First-principles data

initially clean amorphous InGaZnO₄ with 6.0 O atoms per nm² each replaced by 2 Br, removal of one surface atom as GaBr3(g), surface area of 1.16 nm² per cell
functional: r2SCAN+rVV10
remark: not checked against measurements; a rebuilt layer, which a real surface needn't reach; an upper bound; one patch of a glass that a learned potential made
energy cost of removal at the easiest site found, with any ligands abstracted from the surface: 2.74 eV

initially bare Cu(110), after adsorbing 1.4 Br per nm², removal of one surface atom as Cu(g), 0.72 nm² cell
functional: RPBE//r2SCAN+rVV10
remark: not checked against measurements; an upper bound
energy cost of removal at the easiest site found, with any ligands abstracted from the surface: 3.28 eV